Calculated properties

the neutral complex [MoOF4(H2O)] in water (singlet state, distorted octahedral geometry) was studied in B3LYP-D4/C-PCM with no outer waters, where its molybdenum–fluorine bond length equals 1.870 Å, its Mo–O bond length for the oxo ligand equals 1.657 Å and its Mo–O(water) bond distance equals 2.331 Å.
Within one-shot HSE06 on r2SCAN+rVV10 orbitals and geometries, an isolated slab of 6 cation layers cleaved from bulk α-Al2O3 (corundum, R-3c) along the (11-20) plane (indices for (a, b, c) = (4.8, 4.8, 13.0) Å, 1 H2O(ads) per 36 Å² on each side) (remark: the same calculation in r2SCAN+rVV10 missed its lab check) is found to have a surface energy γ (mean of both faces, relative to the crystal and free H2O at 0 K) of 1.2 J/m2 and a ΔE_ads per H2O vs. the bare slab (exothermic if negative) of -2.149 eV.
Pd on Ga's site in wurtzite GaN in P63mc (net spin 3 μB at charge 0 and 2 μB at charge -1) was studied in r²SCAN (remark: such barriers missed their lab check, and real ones can be far lower), where its Marcus barrier for electron capture in charge state 0 equals 0.04 eV, its hole capture barrier Eb (classical, CCD, initial charge state q = -1) equals 1.00 eV and its Marcus-theory energy barrier to hole capture, initial charge -1 equals 0.86 eV.
An O atom (bonded to 3 In and 1 Ga at 2.18 to 2.21 Å) in amorphous In-Ga-Zn oxide (In:Ga:Zn = 4:1:1) (defect-free, quenched sample 1) was studied in r²SCAN (remark: such values missed their lab check; a learned potential made the glass), where its ¹⁷O NMR quadrupolar coupling parameter C_Q equals 3.02 MHz and its quadrupolar asymmetry parameter ηQ equals 0.25.
Within ωB97X-D3(BJ), the transition state of the gas-phase oxidative addition Ru(chd)(CO)2 + NH3 → RuH(NH2)(chd)(CO)2 (singlet path; chd: 1,3-cyclohexadiene) is found to have a length of the breaking N–H bond of 1.66 Å, an order of the breaking nitrogen-hydrogen bond from Mayer analysis of 0.31, an interatomic distance R(Ru-N) of the incipient bond of 2.16 Å, a Mayer bond order (MBO) of the Ru–N bond being formed of 0.65, an interatomic distance R(Ru-H) of the incipient bond of 1.59 Å and a Mayer bond order (MBO) of the Ru–H bond being formed of 0.59.
Within HSE, the Ag interstitial (Ag_i) in cubic yttrium oxide (remark: the guest may have taken a host atom's site; this charge state isn't settled) is found to have a shortest Ag–O bond length, q = -2 of 2.28 Å.
Within PBE0-D3(BJ)//ωB97X-D3(BJ), the gas-phase dissociative electron attachment e⁻ + B(CH2Ph)Cl2 → BCl2⁻ + CH2Ph (remark: not checked against measurements) is found to have a thermodynamic energy threshold E_thr at 0 K of 2.64 eV.
the second transition state in the aqueous cleavage of the Si-Si bond of Si(BH3⁻)(SiH3)(OH)-SiH3 (a cluster model of silicon with boron) by water (3 further explicit waters, in pure water, direct path with no adduct; at this point: 2 H transfers) was studied in ωB97M-V/SMD//B3LYP-D4, where its partial charge on the central Si from IAO population analysis equals 1.13 e and its IAO charge on the leaving Si equals -0.20 e.
Within r²SCAN, the F-N pair (FO–NO) in cassiterite (tin dioxide) (lowest-energy structure taken separately for each charge) (remark: not checked against measurements) is found to have a relaxation volume of the defect with charge +1, electron chemical potential at the VBM of 3.5 Å^3 and a relaxation volume in charge state +1 with the Fermi level at the conduction band minimum of 12.1 Å^3.
Within r2SCAN+rVV10, Nd-doped m-ZrO2 (P21/c), 6.25 cat% Nd, with 1.56% compensating O vacancies (stress-free, Zr30Nd2O63 SQS supercell, one configuration) (remark: not checked against measurements) is found to have a relative energy with respect to the ferroelectric Pca2_1 phase of -13.6 meV per formula unit.
Within HSE06 + Boltzmann transport with a constant mean free path, Sr7Au3 in P63mc (r2SCAN structure) (remark: the same calculation in r2SCAN missed its lab check) is found to have a Hall carrier concentration nH at 295 K (from the magnitude of the mean RH) of 5.24 ×10²² cm⁻³ and a 295 K Hall mobility per nm of MFP of 0.315 cm²/(V s).
Within scalar-relativistic ωB97M-V, an isolated neutral Rh–Bi atom pair (energies in the center-of-mass system, classical scattering by the repulsive branch of the lowest state identified) (remark: not checked against measurements) is found to have a cross section for momentum transfer at an energy of 100 eV of 5.76 Å², a cross section for momentum transfer at an energy of 300 eV of 3.80 Å², a cross section for momentum transfer at an energy of 1000 eV of 2.18 Å² and a cross section for momentum transfer at an energy of 3000 eV of 1.22 Å².
Within r²SCAN, Si at the Σ7(321)[-111] symmetric tilt GB in fcc Rh (replacing Rh, 3.7 solute atoms per nm²) (remark: the solute changed the boundary's structure) is found to have a closest Si-Rh approach of 2.31 Å, a net Bader charge of the Si solute atom of 1.16 e and an additional expansion perpendicular to the boundary plane vs. the clean boundary of -0.10 Å.
substitutional vanadium at the Pt site in free-standing monolayer 1T-PtSe2 was studied in rev-vdW-DF2 (remark: a lower bound, as the guest's own compounds aren't counted; not checked against measurements), where its E_f (q = 0, Pt-rich, μ_V = μ(bcc V)) equals -0.32 eV and its E_f (q = 0, Se-rich, μ_V = μ(bcc V)) equals -1.20 eV.
interstitial H in amorphous Ga-Zn oxide (Ga:Zn = 1:5) (150-atom sample no. 3, Fermi level at the conduction band minimum, against ½H2) was studied in HSE06 (relaxed in HSE06) (remark: a learned potential made the glass; the activation energy is too high, to judge by measurements), where its E_form,min + E_mig (long-range), charge +1 equals 0.39 eV.
A Si atom (bonded to 2 N at 1.63 to 1.76 Å and 2 O at 1.67 to 1.68 Å; 1.6 Å from the defect's centre; 2.8 Å into the amorphous Si4O5N2 from the interface) at an N dangling bond (backed by two Si) (charge -1; 3.8 Å into the amorphous Si4O5N2 from the interface) in a stack of Si4O5N2 layer on the (001) surface of silicon was studied in HSE06 ΔSCF (remark: atoms' shifts narrowly missed their lab check; one small model of the interface; the frozen core made Si's shifts 12% too large in test molecules; includes this model's interface dipole), where its Si 2p binding energy shift with respect to the average in the interior of defect-free silicon equals 1.32 eV.
SrCu2Ga in R-3m (r2SCAN structure) was studied in r2SCAN+SOC + Boltzmann transport with a constant mean free path (remark: not checked against measurements), where its orbital contribution to the transverse MR ratio (3-axis avg., B·λ = 100 T·nm) equals 1.3 %, its orbital contribution to the transverse MR ratio (3-axis avg., B·λ = 1000 T·nm) equals 33 %, its longitudinal orbital MR (three-axis average, field × mean free path = 100 T nm) equals 0.86 % and its longitudinal orbital MR (three-axis average, field × mean free path = 1000 T nm) equals 15 %.
The (211) surface of VAl3 in I4/mmm (outer planes as cut: V/Al/Al/Al at depths of 0.0/0.4/0.8/1.2 Å, axes: 3.8 × 3.8 × 8.3 Å) was studied in RPBE//rev-vdW-DF2 (remark: not checked against measurements), where its surface energy γ (at mid-range chemical potentials) equals 2.0 J/m2.
Within DD-PBE0 on HSE06 geometries, Fe on Ti's site in rutile TiO2 in P42/mnm (charge +1, spin 3/2, about C2v symmetry) (remark: this charge is never the stable one; the ground state is unsure) is found to have a net spin magnetization summed over all Fe sites of 2.54 electrons, a net spin magnetization summed over all O sites of 0.45 electrons and a net spin magnetization summed over all Ti sites of 0.01 electrons.
AgCa in No. 63 (r2SCAN-relaxed structure, a < c < b) was studied in r2SCAN+SOC + Boltzmann transport with a constant relaxation time (remark: the same calculation in r2SCAN missed its lab check on Hall coefficients for a constant mean free path; a component's sign depends on the scattering that is assumed), where its ordinary RH at 295 K (H ∥ a, low-field limit, negative if electron-like) equals -0.825 ×10⁻¹⁰ m³/C, its ordinary low-field Hall coefficient RH for B ∥ b at 295 K (negative for electrons) equals -0.536 ×10⁻¹⁰ m³/C, its initial slope dρ_H/dB of the ordinary Hall resistivity at 295 K for B ∥ c (negative if electron-like) equals -0.851 ×10⁻¹⁰ m³/C and its direction-averaged initial slope dρ_H/dB of the ordinary Hall resistivity at 295 K (negative if electron-like) equals -0.737 ×10⁻¹⁰ m³/C.
Within r²SCAN, an O atom (neighbours Ga at 1.85 Å (which has 3 O), Ga at 1.93 Å (4 O), Zn at 2.02 Å (4 O), Zn at 2.49 Å (5 O); 2.69 Å from the defect) at an O vacancy holding one H (charge +1; as H on metal; the missing O was bonded to 1 In, 1 Ga and 2 Zn; nearest metals Ga at 1.7 Å, In at 2.2 Å, Zn at 2.9 Å, Zn at 3.0 Å and Zn at 3.0 Å) in amorphous oxide with a metal composition of In:Ga:Zn = 3:1:2 (remark: such values missed their lab check; a learned potential made the glass; includes a lasting rearrangement of the glass) is found to have a ¹⁷O NMR quadrupolar coupling parameter C_Q of 4.45 MHz and a quadrupolar asymmetry parameter ηQ of 0.23.
Within B2GP-PLYP-D3(BJ)//ωB97X-D3(BJ), the gas-phase dissociative ionization e⁻ + HfCl2(NEt2) → HfCl2⁺ + NEt2 + 2 e⁻ (remark: not checked against measurements) is found to have a thermodynamic energy threshold E_thr at 0 K of 11.67 eV.
the second transition state in the aqueous oxidation of the Ge-Si bond of Ge(OSiH3)3-SiH3 (a cluster model of SiGe under its native oxide) by H2O2 (3 further explicit waters, etchant at 1 mol/L, multistep oxidation; at this point: Ge-Si breaks) was studied in B3LYP-D4/C-PCM, where its distance between the central Ge and the leaving Si equals 2.657 Å and its magnitude of the imaginary frequency ν‡ equals 170 cm-1.
gaseous AlMe2(OSiMe3) (name: dimethyl(trimethylsiloxo)aluminium) was studied in ωB97X-D3(BJ), where its energy of zero-point vibrations equals 5.108 eV.